Computed values

rev-vdW-DF2 run on an adlayer of CH3CH(CH3)O on Si-terminated TiSi(210) (axes b < c < a), 0.97 nm² cell (remark: not checked against measurements; the surface itself rearranges) finished: mean formation energy per adsorbate (6.2 per nm², against CH4(g), H2O(g) and H2(g)) = 1.44 eV
optB88-vdW//rev-vdW-DF2 run on an adlayer of PtCp on Si-terminated PtSi(011) (axes b < a < c), 1.58 nm² cell (remark: not checked against measurements; lies above a mixture of thinner and denser layers in rev-vdW-DF2) finished: mean formation energy per adsorbate (1.3 per nm², against Pt(s), CH4(g) and H2(g)) = 5.19 eV
r2SCAN+rVV10//rev-vdW-DF2 run on layer of adsorbed CH on Ni/Si-terminated NiSi(010) (lattice parameters b < a < c), supercell area of 1.16 nm² (remark: not checked against measurements) finished: mean formation energy per adsorbate (0.9 per nm², against CH4(g) and H2(g)) = 0.86 eV, mean formation energy per adsorbate (3.5 per nm², against CH4(g) and H2(g)) = 0.82 eV, mean formation energy per adsorbate (5.2 per nm², against CH4(g) and H2(g)) = 1.00 eV, mean formation energy per adsorbate (6.9 per nm², against CH4(g) and H2(g)) = 1.16 eV
r2SCAN+rVV10//rev-vdW-DF2 run on Al-terminated Al3Ta(110) with an adlayer of N atoms, supercell area of 1.4 nm² (remark: not checked against measurements; the surface itself rearranges; at best metastable in rev-vdW-DF2; may be too high, as it was run without spin; may be far too high, as forms that rebuild the surface were set aside) finished: mean formation energy per adsorbate (11.5 per nm², against N2(g)) = -1.03 eV
rev-vdW-DF2 run on an adlayer of CH3C on Mo/Si-terminated tetragonal MoSi2(110), 1.25 nm² cell (remark: not checked against measurements; the surface itself rearranges) finished: mean formation energy per adsorbate (8.8 per nm², against CH4(g) and H2(g)) = 2.08 eV, mean formation energy per adsorbate (9.6 per nm², against CH4(g) and H2(g)) = 2.22 eV, mean formation energy per adsorbate (10.4 per nm², against CH4(g) and H2(g)) = 2.35 eV
optB88-vdW//rev-vdW-DF2 run on an adlayer of atomic Cl on Si-terminated HfSi(210) (axes b < c < a), 1.07 nm² cell (remark: not checked against measurements; at best metastable in rev-vdW-DF2) finished: mean formation energy per adsorbate (11.2 per nm², against Cl2(g)) = -1.84 eV, mean formation energy per adsorbate (12.2 per nm², against Cl2(g)) = -1.70 eV
RPBE//rev-vdW-DF2 run on NH2 adlayer on the Ru(0001) surface, supercell area of 1.02 nm² finished: mean formation energy per adsorbate (1.0 per nm², against NH3(g) and H2(g)) = -0.18 eV, mean formation energy per adsorbate (3.9 per nm², against NH3(g) and H2(g)) = -0.11 eV, mean formation energy per adsorbate (7.9 per nm², against NH3(g) and H2(g)) = -0.08 eV, mean formation energy per adsorbate (9.8 per nm², against NH3(g) and H2(g)) = 0.14 eV, mean formation energy per adsorbate (11.8 per nm², against NH3(g) and H2(g)) = 0.27 eV, mean formation energy per adsorbate (12.8 per nm², against NH3(g) and H2(g)) = 0.45 eV
RPBE//rev-vdW-DF2 run on CHC adlayer on the Pt(111) surface, supercell area of 1.29 nm² (remark: the surface itself rearranges) finished: mean formation energy per adsorbate (3.1 per nm², against CH4(g) and H2(g)) = 3.70 eV, mean formation energy per adsorbate (4.7 per nm², against CH4(g) and H2(g)) = 3.74 eV, mean formation energy per adsorbate (5.4 per nm², against CH4(g) and H2(g)) = 3.80 eV, mean formation energy per adsorbate (6.2 per nm², against CH4(g) and H2(g)) = 4.01 eV
RPBE//rev-vdW-DF2 run on an adlayer of Me-amd on Al-terminated RuAl(100), 1.07 nm² cell, Me-amd: N,N'-dimethylacetamidinate (remark: not checked against measurements) finished: mean formation energy per adsorbate (0.9 per nm², against CH4(g), NH3(g) and H2(g)) = 3.80 eV, mean formation energy per adsorbate (1.9 per nm², against CH4(g), NH3(g) and H2(g)) = 3.93 eV, mean formation energy per adsorbate (2.8 per nm², against CH4(g), NH3(g) and H2(g)) = 4.13 eV, mean formation energy per adsorbate (3.7 per nm², against CH4(g), NH3(g) and H2(g)) = 4.76 eV
rev-vdW-DF2 run on Si-terminated NbSi2(10-12) with an adlayer of Cl atoms, supercell area of 1.53 nm² (remark: not checked against measurements; the surface itself rearranges; may be far too high, as forms that rebuild the surface were set aside) finished: mean formation energy per adsorbate (12.4 per nm², against Cl2(g)) = -1.59 eV
r2SCAN+rVV10//rev-vdW-DF2 run on NH adlayer on the Ir(211) surface, supercell area of 1.09 nm² finished: mean formation energy per adsorbate (0.9 per nm², against NH3(g) and H2(g)) = -0.45 eV, mean formation energy per adsorbate (3.7 per nm², against NH3(g) and H2(g)) = -0.20 eV, mean formation energy per adsorbate (5.5 per nm², against NH3(g) and H2(g)) = 0.00 eV, mean formation energy per adsorbate (7.3 per nm², against NH3(g) and H2(g)) = 0.16 eV, mean formation energy per adsorbate (9.1 per nm², against NH3(g) and H2(g)) = 0.28 eV, mean formation energy per adsorbate (11.0 per nm², against NH3(g) and H2(g)) = 0.37 eV
rev-vdW-DF2 run on adlayer of Me-amd on Si-terminated IrSi(011) (axes b < a < c), 1.57 nm² cell, Me-amd: N,N'-dimethylacetamidinate (remark: not checked against measurements) finished: mean formation energy per adsorbate (0.6 per nm², against CH4(g), NH3(g) and H2(g)) = 2.43 eV, mean formation energy per adsorbate (1.3 per nm², against CH4(g), NH3(g) and H2(g)) = 2.49 eV, mean formation energy per adsorbate (1.9 per nm², against CH4(g), NH3(g) and H2(g)) = 2.60 eV, mean formation energy per adsorbate (2.5 per nm², against CH4(g), NH3(g) and H2(g)) = 2.65 eV, mean formation energy per adsorbate (3.2 per nm², against CH4(g), NH3(g) and H2(g)) = 2.87 eV, mean formation energy per adsorbate (3.8 per nm², against CH4(g), NH3(g) and H2(g)) = 3.16 eV
rev-vdW-DF2 run on atomic Al on the Al-terminated Ni2Al3(10-11) surface, supercell area of 1.21 nm² (remark: not checked against measurements) finished: mean formation energy per adsorbate (0.8 per nm², against Al(s)) = -0.08 eV, mean formation energy per adsorbate (2.5 per nm², against Al(s)) = -0.16 eV, mean formation energy per adsorbate (4.1 per nm², against Al(s)) = -0.11 eV
optB88-vdW//rev-vdW-DF2 run on SiCl adlayer on the Rh(211) surface, supercell area of 1.07 nm² (remark: the surface itself rearranges) finished: mean formation energy per adsorbate (11.2 per nm², against SiH4(g), HCl(g) and H2(g)) = -2.37 eV
rev-vdW-DF2 run on an adlayer of atomic Si on Mo(110), 1.12 nm² cell finished: mean formation energy per adsorbate (0.9 per nm², against SiH4(g) and H2(g)) = -1.16 eV, mean formation energy per adsorbate (2.7 per nm², against SiH4(g) and H2(g)) = -1.22 eV, mean formation energy per adsorbate (5.3 per nm², against SiH4(g) and H2(g)) = -1.16 eV, mean formation energy per adsorbate (8.0 per nm², against SiH4(g) and H2(g)) = -1.07 eV, mean formation energy per adsorbate (10.7 per nm², against SiH4(g) and H2(g)) = -1.05 eV, mean formation energy per adsorbate (14.3 per nm², against SiH4(g) and H2(g)) = -0.95 eV
rev-vdW-DF2 run on CH3C/RhAl(110), Al/Rh-terminated surface, supercell area of 1.01 nm² (remark: not checked against measurements; at best metastable in rev-vdW-DF2; a forced packing, past saturation) finished: mean formation energy per adsorbate (11.9 per nm², against CH4(g) and H2(g)) = 3.32 eV
optB88-vdW//rev-vdW-DF2 run on N(CH3)2/Al3Sc(111), Al/Sc-terminated surface, supercell area of 1.16 nm² (remark: not checked against measurements; the surface itself rearranges) finished: mean formation energy per adsorbate (6.0 per nm², against CH4(g), NH3(g) and H2(g)) = 1.44 eV
r2SCAN+rVV10//rev-vdW-DF2 run on an adlayer of atomic Cl on Mo/N-terminated β-Mo2N(001), 1.08 nm² cell (remark: not checked against measurements; a forced packing, past saturation) finished: mean formation energy per adsorbate (12.0 per nm², against Cl2(g)) = -2.01 eV
RPBE//rev-vdW-DF2 run on an adlayer of CN on Ru/Si-terminated CsCl-type RuSi(110), 0.97 nm² cell (remark: not checked against measurements; the surface itself rearranges; at best metastable in rev-vdW-DF2; a forced packing, past saturation) finished: mean formation energy per adsorbate (14.4 per nm², against CH4(g), NH3(g) and H2(g)) = 4.42 eV
rev-vdW-DF2 run on acac overlayer on the mixed Al/Co termination of CoAl(110), 1.6 nm² cell, acac: acetylacetonate (remark: not checked against measurements) finished: mean formation energy per adsorbate (1.3 per nm², against CH4(g), H2O(g) and H2(g)) = 3.47 eV, mean formation energy per adsorbate (3.1 per nm², against CH4(g), H2O(g) and H2(g)) = 3.91 eV, mean formation energy per adsorbate (4.4 per nm², against CH4(g), H2O(g) and H2(g)) = 4.60 eV
r2SCAN+rVV10//rev-vdW-DF2 run on adlayer of Me-amd on Si-terminated MnP-type RhSi(011) (axes b < a < c), 1.58 nm² cell, Me-amd: N,N'-dimethylacetamidinate (remark: not checked against measurements) finished: mean formation energy per adsorbate (0.6 per nm², against CH4(g), NH3(g) and H2(g)) = 3.03 eV, mean formation energy per adsorbate (1.3 per nm², against CH4(g), NH3(g) and H2(g)) = 3.13 eV, mean formation energy per adsorbate (1.9 per nm², against CH4(g), NH3(g) and H2(g)) = 3.20 eV, mean formation energy per adsorbate (2.5 per nm², against CH4(g), NH3(g) and H2(g)) = 3.28 eV, mean formation energy per adsorbate (3.2 per nm², against CH4(g), NH3(g) and H2(g)) = 3.43 eV, mean formation energy per adsorbate (3.8 per nm², against CH4(g), NH3(g) and H2(g)) = 3.68 eV
rev-vdW-DF2 run on adsorbate layer of NH2 on Si-terminated C54-type TiSi2(111), supercell area of 1.36 nm² (remark: not checked against measurements; the surface itself rearranges) finished: mean formation energy per adsorbate (2.9 per nm², against NH3(g) and H2(g)) = -0.76 eV, mean formation energy per adsorbate (5.9 per nm², against NH3(g) and H2(g)) = -0.73 eV, mean formation energy per adsorbate (10.3 per nm², against NH3(g) and H2(g)) = -0.54 eV
r2SCAN+rVV10//rev-vdW-DF2 run on Si-terminated Mo5Si3(110) with an adlayer of C atoms, supercell area of 1.01 nm² (remark: not checked against measurements; the surface itself rearranges; lies above a mixture of thinner and denser layers in rev-vdW-DF2) finished: mean formation energy per adsorbate (6.0 per nm², against CH4(g) and H2(g)) = 2.52 eV
r2SCAN+rVV10//rev-vdW-DF2 run on NH/CoSi(100), Co/Si-terminated surface, supercell area of 1.17 nm² (remark: not checked against measurements; the slab's lower magnetic state isn't used) finished: mean formation energy per adsorbate (0.9 per nm², against NH3(g) and H2(g)) = -0.09 eV, mean formation energy per adsorbate (3.4 per nm², against NH3(g) and H2(g)) = -0.02 eV, mean formation energy per adsorbate (5.1 per nm², against NH3(g) and H2(g)) = 0.00 eV, mean formation energy per adsorbate (6.8 per nm², against NH3(g) and H2(g)) = 0.03 eV, mean formation energy per adsorbate (10.2 per nm², against NH3(g) and H2(g)) = 0.12 eV